With PBE0-D3(BJ)//ωB97X-D3(BJ), we obtain for the gas-phase dissociative electron attachment e⁻ + Al(CH2SiMe3)Cl2 → AlCl2 + CH2SiMe3⁻ (remark: not checked against measurements) a thermochemical reaction threshold ΔE(0 K) of 2.82 eV.
Calculations on electron-impact ion-pair formation of Mg⁺ and Br⁻ from gas-phase MgBr with ωB97M-V//ωB97X-D3(BJ) (remark: not checked against measurements) yield a thermochemical reaction threshold ΔE(0 K) of 6.85 eV.
Calculations on the gas-phase dissociative ionization e⁻ + Pt(CO)2(NCMe) → Pt(CO)(NCMe) + CO⁺ + 2 e⁻ (NCMe: acetonitrile) with ωB97M-V//ωB97X-D3(BJ) (remark: not checked against measurements) yield a thermochemical reaction threshold ΔE(0 K) of 14.83 eV.
With CCSD(T)//ωB97X-D3(BJ), we obtain for the gas-phase dissociative electron attachment e⁻ + AlMe3(OMe2) → AlMe2(OMe2)⁻ (as loosely held pieces) + CH3 (remark: not checked against measurements) a thermochemical reaction threshold ΔE(0 K) of 3.27 eV.
With ωB97M-V//ωB97X-D3(BJ), we obtain for gas-phase AsH3⁺ formation via e⁻ + YCl3(AsH3) → YCl3 + AsH3⁺ + 2e⁻ (remark: not checked against measurements) a thermochemical reaction threshold ΔE(0 K) of 10.42 eV.
Calculations on the gas-phase ion-pair formation e⁻ + RuO2I → RuOI⁺ + O⁻ + e⁻ with B2GP-PLYP-D3(BJ)//ωB97X-D3(BJ) (remark: not checked against measurements; a ground state's spin is unsure) yield a thermochemical reaction threshold ΔE(0 K) of 12.92 eV.
Calculations on the gas-phase DI process e⁻ + Ru(OH)4 → 2e⁻ + Ru(OH)3⁺ + OH with r²SCAN-D4//ωB97X-D3(BJ) (remark: not checked against measurements) yield a thermochemical reaction threshold ΔE(0 K) of 11.14 eV.
With PBE0-D3(BJ)//ωB97X-D3(BJ), we obtain for the gas-phase dissociative electron attachment e⁻ + ZnMeF → ZnMe⁻ + F (remark: not checked against measurements) a thermochemical reaction threshold ΔE(0 K) of 4.61 eV.
Calculations on the gas-phase dissociative electron attachment e⁻ + MgHEt → MgEt⁻ + H with B2GP-PLYP-D3(BJ)//ωB97X-D3(BJ) (remark: not checked against measurements) yield a thermochemical reaction threshold ΔE(0 K) of 2.04 eV.
Calculations on the gas-phase dissociative electron attachment e⁻ + AlMe(OSiH3) → Al(OSiH3) + CH3⁻ with CCSD(T)//ωB97X-D3(BJ) (remark: not checked against measurements) yield a thermochemical reaction threshold ΔE(0 K) of 1.28 eV.
With B2GP-PLYP-D3(BJ)//ωB97X-D3(BJ), we obtain for the dissociative attachment process e + WOBr3 → O + WBr3⁻ in the gas phase (remark: not checked against measurements) a thermochemical reaction threshold ΔE(0 K) of 5.41 eV.
Calculations on the gas-phase dissociative electron attachment e⁻ + GaH2F → GaH2⁻ + F with B2GP-PLYP-D3(BJ)//ωB97X-D3(BJ) (remark: not checked against measurements) yield a thermochemical reaction threshold ΔE(0 K) of 4.62 eV.